According to PET-MAD-S 1.6 (machine-learned potential), tetragonal ordered ScSe₀.₈S₀.₂ [#87] has a bulk modulus of 89 GPa. According to PBEsol, Ti2Pt6CuAg3 [Cm] has a bulk modulus of 210 GPa. At the PET-OMat-S (machine-learned potential) level, Ti2Se3 [P21/m] shows a bulk modulus of 55 GPa. According to PET-OMAD-S (machine-learned potential), Li2CdSiTe3Se [Cm] has a bulk modulus of 31 GPa. At the PET-OMat-S (machine-learned potential) level, hexagonal CoMg₇Zn [#174] shows a bulk modulus of 43 GPa. At the Stillinger-Weber (force field) level, monoclinic Cd₂Hg₂ZnSe₄S [#8] shows a bulk modulus of 59 GPa. According to HSE06, tetragonal LaPbO [#129] has a bulk modulus of 61 GPa. At the MACE-MPA-0 (machine-learned potential) level, orthorhombic CaLaSi₂ [#63] shows a bulk modulus of 56 GPa.